Simulation summary

With HSE06-D3//r²SCAN+rVV10, we obtain for Zr(NMe2)4 adsorbed on Si0.5Ge0.5(100)-(2×1), with one Cl on each dimer atom (coverage 0.82 per nm², reacted: split into ZrC6H18N3Cl (with Cl from the surface, unbound) and C2H6N (on Si), 1 Zr-N bond opened) (remark: not checked against measurements; one random arrangement of the alloy; other products may be lower) a reactive adsorption energy from the gas (negative if exothermic) of -1.73 eV. With r²SCAN on HSE06 geometries, we obtain for Zr(Hf)-O(i) in monoclinic hafnium dioxide [No. 14] (-1 charge state, S = 1/2, symmetry close to C1) (remark: this charge is never the stable one) a total hafnium spin population of -0.03 electrons, a total oxygen spin population of 1.04 electrons and a total zirconium spin population of -0.01 electrons. With LC-ωPBE-D3(BJ)/SMD//B3LYP-D4, we obtain for the aqueous cleavage of the Si-O bond of Si(CH2CH2CF3)(OH)2-OSiH3 (a cluster model of a low-k film or a silane's monolayer) by acid hydrolysis with H3O⁺ (3 further explicit waters, etchant at 1 mol/L, associative path) (remark: this method missed its lab check; probably too high, as the hydronium must stay beside the bond) a Gibbs free energy of association of the separated reactants into the reactant complex at 25 °C of 44.4 kJ/mol, a ΔG‡(TS1) relative to separated reactants (Si–O formation + 2 H transfers, 25 °C) of 95.2 kJ/mol, a free energy of the adduct intermediate relative to the isolated reactants at 25 °C of 82.2 kJ/mol, a Gibbs energy of the Si–O cleavage/H-transfer transition state TS2 at 25 °C relative to the reactants at infinite separation of 97.9 kJ/mol and a relative free energy of the product complex (PC) at 25 °C, with the sum of the isolated reactants set to zero of 56.5 kJ/mol. With PBEsol on HSE06 geometries, we obtain for As on N's site next to Be on Ga's site in wurtzite GaN [P63mc] (charge 0, spin 1/2, about Cs symmetry, nucleus: As with 1 Be at 2.28 Å and 3 Ga at 2.29 to 2.30 Å, part of the defect and with the most spin) (remark: the isotropic part lacks core polarization; in a test radical the isotropic part was over 25% off the all-electron value) a ⁷⁵As isotropic hyperfine coupling constant a_iso of 175 MHz and a b(⁷⁵As) (anisotropic hf term, A∥ = a + 2b) of 161 MHz. Calculations on Ru at the coincidence-site-lattice interface Ir(111)/bcc Ta(110) (most compressed Ir site substituted, 0.77 nm² of interface per solute atom, supercell of 6:5 surface unit cells, rotated 19.5°, strain on Ta 0.8% and -1.3%) with DFT-r2SCAN (remark: not checked against measurements; an idealized interface, with no sites tried inside the Ta) yield a segregation energy relative to a substitutional site in bulk Ir (negative = favorable segregation) of 0.05 eV. With HISS, we obtain for C(i) in monoclinic zirconium oxide [No. 14] (net magnetization 1 μB (q = +3), 0 μB (q = +2), metastable geometry for q = +2) (remark: one charge is never the lowest (negative U); such values missed their lab check) a vertical photoluminescence energy for electron capture at charge +3 of 1.04 eV and an E_opt (vertical), electron photoionization to the conduction band from charge +2 of 4.93 eV. With DFT-r2SCAN, we obtain for a Ga atom (bonded to 4 O at 1.78 to 1.91 Å) in amorphous indium gallium oxide with an atomic In:Ga ratio of 1:5 (defect-free quenched configuration #3) (remark: such values missed their lab check; a learned potential made the glass) a ⁷¹Ga quadrupole coupling C_Q (eQV_zz/h) of 20.9 MHz and an asymmetry ηQ of the quadrupole coupling tensor of 0.55. With HISS, we obtain for C on N's site with added H near the interface of pseudomorphic Al0.25Ga0.75N on GaN(0001) (3.6 Å into the Al0.25Ga0.75N from interface 1, the Ga face, (0001), of GaN against Al0.25Ga0.75N) (remark: one site in one model; not checked against measurements) a binding energy of H relative to a free H atom (positive if bound), charge state 0 before and after binding of 3.49 eV, a binding energy (BE) relative to gas-phase atomic H (EF − E_VBM = 0 in GaN, positive means bound) of 3.04 eV, a H binding energy Eb (free-atom reference, positive if bound, EF at GaN midgap) of 2.74 eV and a hydrogen binding energy referenced to the isolated atom in the n-type limit (Fermi energy at the CBM of GaN, positive if favorable) of 0.71 eV. Calculations on Cu(i) in zinc-blende cadmium telluride [No. 216] with DFT-HSE06 (remark: a lower state may be missing; this method missed its lab check) yield a maximum stable charge state, q_max of 1 e and a lowest stable defect charge state of 0.00 e. Calculations on Br + Hf(CH3O)4 → HBr + Hf(CH3O)3(HCHO) (abstraction, gas phase) with collision-limit rate theory on PBE0-D3(BJ)//ωB97X-D3(BJ) (remark: not checked against measurements; no saddle was found, and the real rate may be far lower) yield an upper-bound log₁₀[k∞(100 °C)/(cm³ molec⁻¹ s⁻¹)] of -9.7, an upper-bound log₁₀[k∞(200 °C)/(cm³ molec⁻¹ s⁻¹)] of -9.5, an upper-bound log₁₀[k∞(300 °C)/(cm³ molec⁻¹ s⁻¹)] of -9.5 and an upper-bound log₁₀[k∞(400 °C)/(cm³ molec⁻¹ s⁻¹)] of -9.4. With r²SCAN+rVV10, we obtain for one adsorbed Co atom on an Zn(0001) substrate (remark: this method missed its lab check on metal adatoms; the adatom is metastable, as it's lower once it enters or rearranges the surface; functionals disagree on its spin) an adatom adsorption energy E_ads (gas-phase atom as zero, negative if bound) of -2.209 eV. With DFT-HSE06, we obtain for interstitial C near the interface of Al2O3 on 4H-SiC(0001) (0.7 Å into the amorphous Al2O3 from interface 1, the Si face, (0001), of 4H-SiC against Al2O3, bonded to 1 C + 3 Si at charge +2, bonded to 4 Si at charge -2) (remark: one site in one model; its depth differs with its charge; this method missed its lab check) an isotropic C-13 hyperfine parameter of the atom with the largest spin population, charge +1 of 179.3 MHz. With RPBE//rev-vdW-DF2, we obtain for SiH2I2* → SiHI2* + H* over Si-terminated TaSi2(10-12) in the presence of 7.9 CH3O per nm² (A = 1.53 nm²) (remark: the layer has a lower arrangement that the search missed; the surface itself rearranges; counts from the reactant's rearranged layer; the top may be too high, as its layer is in a higher form than the reactant's; the search may have missed a lower arrangement of the layer; may include a further rebuilding of the surface) a transition-state energy referenced to the vapour-phase reactant of 2.96 eV. Calculations on adsorbed Mn cluster of size n = 6 on Ag(111) (most stable 3D or vertical isomer) with r²SCAN+rVV10 yield a shortest Mn-Mn bond length in the cluster of 2.59 Å, a shortest distance to a surface Ag atom of 2.63 Å, a Bader charge transfer from the cluster to the support (positive when the cluster loses electrons) of 1.87 e, a total Hirshfeld spin moment of the cluster of 0.2 μB and an energy to detach the cluster from the support with its shape held frozen (positive if bound) of 8.30 eV. With PBEsol on r²SCAN geometries, we obtain for one extra Ir atom in amorphous SiC:H containing 42% H (cell average, taking the minimum-energy configuration from each cell) (remark: not checked against measurements; the glass is a bond-switching model; charge or spin leaves the guest in some cells) a (+/0) thermodynamic transition level above the valence band edge of 0.65 eV and an acceptor ionization energy (0/-) of 1.12 eV. Calculations on the aqueous redox pair [CeF4(H2O)4] / [CeF4(H2O)3]⁻ + H2O with PBE0-D3(BJ)/SMD//B3LYP-D4 with 12 explicit outer waters (remark: the method's mean absolute error on like measurements is 0.19 V) yield a standard reduction potential vs. SHE of 1.10 V.